Simulation summary

InGaAlAs3, thin film exposing the (100) face, ~8 Å thick ({100} of the parent tetragonal lattice), outermost As replaced by Sb; PW91; ionization energy 4.36 eV
Ga2AlInAs3Sb (space group Pmm2); GFN1-xTB (tight binding); volume 24.6 Å³/atom
In2GaAl2As5 (space group R3m), (11-20) surface, 6.2 Å film; PBEsol; ionization energy 5.13 eV
ZrMoN2 (space group No. 187), neutral zirconium-on-molybdenum antisite, 36-atom cell, μi = μi(pure element); MACE-MPA-0 (machine-learned potential); formation energy -2.47 eV
vacancy-ordered double perovskite Rb2SnBr6 (space group Fm-3m), (111) surface, 12.7 Å film; PBE; mean distance to the nearest neighbour 2.890 Å; distance between the film's outermost nuclei 9.409 Å; shortest distance between two atoms 2.637 Å
LaAsTe (space group No. 62), (010) facet, slab thickness = 8.3 Å; PET-OMat-S+D3(BJ) (machine-learned potential); surface energy 1.09 J/m2
CdHgZn2Se2S2 (space group Pm); PBEsol+D3 (remark: doubtful: it includes the strain energy of another functional's geometry); formation energy -0.55 eV/atom
TaTiO4 (space group No. 65); PBE; net magnetic moment 0.12 μB/atom
YCoGa5 (space group No. 123), neutral hydrogen in an interstitial position, 28-atom supercell; revTPSS; density of states within about 0.4 eV of the Fermi level 0.344 states/eV per atom
ordered Hf0.5Zr0.5GeO4 (space group No. 82), neutral germanium vacancy defect (site 2 of 2), 24-atom supercell; HSE06@PBE; theoretical widest gap near the Fermi level 3.408 eV; theoretical gap between filled and empty levels 1.940 eV; net spin moment of the cell 4 μB; largest spin moment on one atom 0.427 μB
CoCu5S8 (space group No. 166); r2SCAN; volume 16.1 Å³/atom
In2GaTe3 (space group No. 71), (100) facet, slab thickness = 8.7 Å; LDA; surface energy 0.46 J/m2
Tl3VSeS3 (space group R3m); PBEsol; formation energy -0.57 eV/atom
Cu2SnBi (space group No. 187), arsenic incorporated on the tin sublattice, 1/8 substitution; AM05; density of states within about 0.4 eV of the Fermi level 0.388 states/eV per atom
ordered In0.25Ga0.5Al0.25As (space group No. 160), (11-20) facet, slab thickness = 8.3 Å; PBE; ionization energy 5.05 eV
AsSbSe2Te (space group No. 160), freestanding sheet, thickness of 2 layers; r²SCAN+D3(BJ) (remark: doubtful); ionization energy 5.36 eV
CoPtSi2 (space group Pmn21), Pd substituting for Pt, 1 in 8; PBEsol; density of states within about 0.4 eV of the Fermi level 0.262 states/eV per atom
TiGeSi (space group No. 15), (001) facet, slab thickness = 8.7 Å; PBEsol; density of states within about 0.2 eV of the Fermi level 0.765 states/eV per atom
PtPdSe2S2 (space group No. 14), (001) facet, slab thickness = 11.3 Å; PBE (remark: doubtful: it includes the strain energy of another functional's geometry); surface energy 0.51 J/m2
scheelite-type calcium selenate, fluorine incorporated on the oxygen sublattice, 1/16 substitution; PBEsol; substitution energy -0.63 eV
ordered Hg0.5Zn0.5Te (space group No. 160), (11-20) facet, slab thickness = 8.9 Å; PBE; electron affinity 3.82 eV
L12 MnPt3 (space group No. 221), (111) facet, slab thickness = 11.3 Å; r2SCAN; theoretical band gap 0.00 eV
WMo2S4Se2 (space group Cm); SevenNet-l3i5+D3(BJ) (machine-learned potential); volume 18.0 Å³/atom
ordered Hf0.5Ti0.5GaAs (space group No. 5), (100) facet, slab thickness = 8.9 Å; PBEsol; surface energy 1.39 J/m2
ordered Mg0.4Zn0.6O (space group No. 160), neutral zinc vacancy defect (site 1 of 3), 30-atom supercell; PBE (remark: doubtful: the moment doesn't fit the electron count, so bands are partly filled on this k-mesh); net spin moment of the cell 1.758 μB; largest spin moment on one atom 0.335 μB
Co2NiSi6 (space group No. 139), neutral silicon vacancy defect (next to 4 Co), 45-atom supercell; LDA; density of states within about 0.4 eV of the Fermi level 0.287 states/eV per atom
RhCuAl4 (space group No. 97), (100) facet, slab thickness = 11.9 Å; PBE (remark: doubtful: it includes the strain energy of another functional's geometry); surface energy 1.57 J/m2
InAlAsSb (space group R3m), (11-20) surface, 8.8 Å film; PBEsol; theoretical smallest direct gap 0.896 eV
GaPO4 (space group I-4), (100) surface, 4.9 Å film; PW91; ionization energy 8.27 eV
LiAg2Cd (space group No. 225), (110) facet, slab thickness = 7.0 Å; PBE+D3; work function 3.95 eV
Ru2CoPtSi8 (space group No. 10); LDA; density of states within about 0.4 eV of the Fermi level 0.408 states/eV per atom
TiCrO4 (space group No. 31); PBEsol; density of states within about 0.4 eV of the Fermi level 0.195 states/eV per atom; spin polarisation near the Fermi level 99.77 %; largest spin moment on one atom 1.633 μB